Formula	System	Method	Remark	Zr 3d5/2 BE (vs. E_vac of the adsorbate-free surface, one-point calibration to experiment) [eV]
hydroxylated monoclinic ZrO2(-111), with 4.5 bridging OH per nm²	surface Zr atom (bonded to 6 O, and to Cl of the adsorbate; 1.5 Å below the adsorbate-free surface's top heavy atom; one of 2 alike) beside intact adsorbed HfCp2Cl2, coverage 0.75 per nm²	PBEsol ΔSCF on r2SCAN+rVV10 geometries	its lab check passed, but had no case like this; partly dissociated, with a bond stretched by over 18%; its calibration, in a metal, may not carry over; at best metastable, as a reacted form is lower; a bond of the surface opens; less sure for a transition metal in a compound	185.87